According to rev-vdW-DF2//r2SCAN+rVV10, the reaction MoCl5 → MoCl4* + Cl* at a full inhibitor layer of methanethiol (bound by MeSH → CH3S* + ½ H2; 8.1 per nm²), less one molecule per cell, on bare W(110) (1.48 nm² cell) (remark: not checked against measurements; the reference layer relaxed to a lower form) has a transition-state level, with the zero of energy at the separated reactants of -0.74 eV and an inhibitor-induced shift in transition-state energy (inhibited minus uninhibited surface, each at its best site) of 5.40 eV.
According to rev-vdW-DF2//r2SCAN+rVV10, the reaction O-H* + Mo(NtBu)2(NMe2)2 → O-Mo(NtBu)2(NMe2)* + HNMe2 (Mo(NtBu)2(NMe2)2 = bis(tert-butylimido)bis(dimethylamido)molybdenum) at a full inhibitor layer of bis(dimethylamino)dimethylsilane (bound by SiMe2(NMe2)2 + H* → SiC4H12N* + C2H7N; 1.8 per nm²), less one molecule per cell, on a-Al2O3 (7.2 OH/nm²) (A = 1.11 nm² per cell) (remark: not checked against measurements; one patch of a glass that a learned potential made; the slab has a lower form; the top may be a constrained point on the way into the layer) has a transition-state level, with the zero of energy at the separated reactants of -0.31 eV and an inhibitor-induced shift in transition-state energy (inhibited minus uninhibited surface, each at its best site) of 0.58 eV.
At the rev-vdW-DF2//r2SCAN+rVV10 level, the reaction O-H* + Ru(cymene)(chd) → O-Ru(chd)(cymene·H)* (Ru(cymene)(chd) = (1,3-cyclohexadiene)(p-cymene)ruthenium) at a full inhibitor layer of (dimethylamino)trimethylsilane (bound by SiMe3(NMe2) + H* → SiC3H9* + C2H7N; 0.7 per nm²) on methylated a-SiO2 (SiOCH model) with 2.8 Si-CH3 and 1.4 OH per nm² (A = 1.45 nm² per cell) (remark: not checked against measurements; an unconfirmed saddle; one patch of a glass that a learned potential made; the slab may have a lower form) shows a transition-state level, with the zero of energy at the separated reactants of 1.44 eV, an energy barrier with respect to the adsorbed state of 2.17 eV and an inhibitor-induced shift in transition-state energy (inhibited minus uninhibited surface, each at its best site) of 0.67 eV.
According to r2SCAN+rVV10, the reaction RuO4 → RuO3* + O* at a full inhibitor layer of isopropanol (bound by iPrOH → C3H7O* + ½ H2; 3.8 per nm²), less one molecule per cell, on clean Ru(0001) surface (A = 1.57 nm² per cell) (remark: not checked against measurements; an unconfirmed saddle) has a transition-state level, with the zero of energy at the separated reactants of -5.53 eV and an inhibitor-induced shift in transition-state energy (inhibited minus uninhibited surface, each at its best site) of -0.27 eV.
According to optB88-vdW//r2SCAN+rVV10, the reaction O-H* + Hf(MeCp)2Me2 → O-Hf(MeCp)Me2* + MeCpH (Hf(MeCp)2Me2 = dimethylbis(methylcyclopentadienyl)hafnium) at a full inhibitor layer of butanethiol (bound by BuSH + OH* → C4H9S* + H2O; 3.3 per nm²), less one molecule per cell, on a-HfO2 (6.7 OH/nm²) (A = 1.19 nm² per cell) (remark: not checked against measurements; an unconfirmed saddle; one patch of a glass that a learned potential made) has a transition-state level, with the zero of energy at the separated reactants of 0.13 eV, an energy barrier with respect to the adsorbed state of 1.29 eV and an inhibitor-induced shift in transition-state energy (inhibited minus uninhibited surface, each at its best site) of 0.34 eV.
At the r2SCAN+rVV10 level, the reaction [C5H7O2]* + Hf(NMe2)4 → NMe2* + [C5H7O2]Hf(NMe2)3* (Hf(NMe2)4 = tetrakis(dimethylamido)hafnium) at a full inhibitor layer of acetylacetone (enol) (bound by Hacac → C5H7O2* + ½ H2; 2.7 per nm²) on clean Co(0001) surface (A = 1.47 nm² per cell) (remark: not checked against measurements; a higher saddle may lie on the way; an unconfirmed saddle) shows a transition-state level, with the zero of energy at the separated reactants of 2.09 eV and an energy barrier with respect to the adsorbed state of 2.84 eV.
At the rev-vdW-DF2//r2SCAN+rVV10 level, the reaction [C5H7O2]* + Mo(C6H6)2 → [C5H7O2]Mo(C6H6)* + C6H6 at a full inhibitor layer of acetylacetone (enol) (bound by Hacac → C5H7O2* + ½ H2; 3.3 per nm²) on clean Mo(110) surface (A = 1.54 nm² per cell) (remark: not checked against measurements; a structure isn't fully relaxed; from a constrained structure, not a true saddle; the true top may be higher) shows a transition-state level, with the zero of energy at the separated reactants of 1.19 eV.
At the HSE06-D3(BJ)//r2SCAN+rVV10 level, the reaction [C5H7O2]* + Hf(MeCp)2Me(OMe) → Me* + [C5H7O2]Hf(MeCp)2(OMe) (Hf(MeCp)2Me(OMe) = methoxo(methyl)bis(methylcyclopentadienyl)hafnium) at a full inhibitor layer of acetylacetone (enol) (bound by Hacac + NH2* → C5H7O2* + NH3; 3.4 per nm²) on amorphous Si3N4 film surface with NH2 and NH site densities of 4.3 and 4.3 nm⁻², respectively (A = 1.16 nm² per cell) (remark: not checked against measurements; from a constrained structure, not a true saddle; its edge-sharing tetrahedra may be unusually reactive; one patch of a glass that a learned potential made; the slab has a lower form) shows a transition-state level, with the zero of energy at the separated reactants of 5.29 eV and an energy barrier with respect to the adsorbed state of 6.12 eV.
According to rev-vdW-DF2//r2SCAN+rVV10, the reaction Mo(cht)(CO)3 → C10H7MoO3* + H* (by C-H scission, with the H going to the surface's N; Mo(cht)(CO)3 = tricarbonyl(cycloheptatriene)molybdenum) on pristine (100) surface of TiN (A = 1.16 nm² per cell) (remark: r2SCAN+rVV10 missed its lab check on barriers) has a transition-state level, with the zero of energy at the separated reactants of -0.06 eV.